Compound & Space group & Functional & Result \\
\hline
tetragonal Y$_2$MgTiN & P4/mmm & r2SCAN meta-GGA & N_4d(E$_F$) of Y in states/(eV·Y atom) 0.76; N_3d(E$_F$) of Ti in states/(eV·Ti atom) 1.07; N_2p(E$_F$) of N in states/(eV·N atom) 0.037 \\
triclinic C$_4$H$_6$Ag$_2$F$_6$O$_7$S$_2$ & P$\bar{1}$ & r2SCAN+rVV10 & electron occupation of the 4d subshell per silver atom 9.9; centroid of the occupied Ag 4d PDOS (E$_{VBM}$ = 0) -1.35 eV; electron occupation of the 1s subshell per hydrogen atom 0.6; centroid of the occupied H 1s PDOS (E$_{VBM}$ = 0) -5.10 eV; electron occupation of the 2p subshell per carbon atom 2.3; centroid of the occupied C 2p PDOS (E$_{VBM}$ = 0) -5.91 eV \\
monoclinic Ti$_8$Nb$_2$Ir & C2/m & r2SCAN meta-GGA & Ti–Ir nearest-neighbor distance 2.58 Å; nearest-neighbour spacing d(Ti–Ti) 2.65 Å; Ti–Nb nearest-neighbor distance 2.79 Å \\
Mg2Rh3Al & Cmmm & r2SCAN meta-GGA & hyperbolic bandwidth 0.00 eV; mean interband ε″ (800–2500 nm) 19 \\